Simulation summary

DFT-r2SCAN gives intermetallic CaPdAu2Ga4 [#166] a n(Ga 4p) per atom summed over filled states of 2.2 and a mean energy of the filled gallium 4p states measured from the Fermi level of -3.56 eV. DFT-r2SCAN gives intermetallic TaNiPd6 [#139] a n(Ta 5d) per atom summed over filled states of 3.7, a mean energy of the filled tantalum 5d states measured from the Fermi level of -3.72 eV, a n(Ni 3d) per atom summed over filled states of 8.9, a mean energy of the filled nickel 3d states measured from the Fermi level of -1.66 eV, a n(Pd 4d) per atom summed over filled states of 9.3 and a mean energy of the filled palladium 4d states measured from the Fermi level of -3.07 eV. DFT-r2SCAN predicts that intermetallic La3Ag4In4 [#71] has a n(In 5s) per atom summed over filled states of 1.2, a mean energy of the filled indium 5s states measured from the Fermi level of -5.71 eV, a n(In 5p) per atom summed over filled states of 2.3 and a mean energy of the filled indium 5p states measured from the Fermi level of -2.43 eV. r²SCAN+rVV10 gives CdInGaTeSe3 [#1] a n(Cd 4d) per atom summed over filled states of 10, a centre of gravity of the occupied Cd 4d states with respect to the top of the valence band of -8.00 eV, a n(In 5s) per atom summed over filled states of 1.0, a centre of gravity of the occupied In 5s states with respect to the top of the valence band of -5.77 eV, a n(In 5p) per atom summed over filled states of 1.6 and a n(Ga 4s) per atom summed over filled states of 1.1.